Task: estimate the GAM result for Li3CrH6 (C2/m).
Answer: electron effective mass m* 1.11 m₀

Task: estimate the SCAN result for Ca2BiNbO6 (C2/m).
Answer: electron effective mass m* 0.46 m₀

Q: What does r2SCAN give for Pb2Zr3O8 (C2/m) (fixed Ca2Zr3O8 cell) (remark: doubtful)?
A: The electron effective mass m* is 1.26 m₀.

Task: estimate the LDA result for Ag2ZnBr2I2 (P1).
Answer: electron effective mass m* 0.20 m₀

Task: estimate the r2SCAN+D3(BJ) result for C6H4S4 (P-1) (at 3 GPa) (remark: doubtful).
Answer: electron effective mass m* 2.14 m₀

Task: estimate the PBEsol result for Sn2Cd3Se3Te2 (R3m).
Answer: electron effective mass m* 0.57 m₀

Q: What does TASK give for Se (C2221) (-1% uniaxial strain along [010]) (remark: doubtful)?
A: The electron effective mass m* is 0.75 m₀.

Task: estimate the HSE06 result for C10H8I2N2Pd (C2/c).
Answer: electron effective mass m* 2.38 m₀

Q: What does r2SCAN give for Mg2LuSbO6 (C2/m)?
A: The electron effective mass m* is 0.34 m₀.

Task: estimate the r2SCAN+D3(BJ) result for TiSn3SSe7 (P3m1).
Answer: electron effective mass m* 0.73 m₀

Q: What does r2SCAN+D3(BJ) give for C8H22N2O20 (P-1) (remark: doubtful)?
A: The electron effective mass m* is 6.50 m₀.

Task: estimate the r2SCAN result for InAlTe2 (I-42d).
Answer: electron effective mass m* 0.36 m₀

Q: What does LDA give for InB3N4 (Cm) (remark: doubtful: the gap is so narrow that the bands may be inverted)?
A: The electron effective mass m* is 0.24 m₀.

Task: estimate the PBEsol+D3(BJ) result for cinnabar (HgS).
Answer: electron effective mass m* 0.75 m₀
In the lab, HgS (zinc blende, F-43m) shows an electron mass of 0.05 m_e.

Task: estimate the r2SCAN result for Mg2SbAs3 (Cmc2_1) (1 GPa).
Answer: electron effective mass m* 0.38 m₀

Q: What does rVV10 give for C4Cl4S3 (P-1) (2 GPa)?
A: The electron effective mass m* is 1.50 m₀.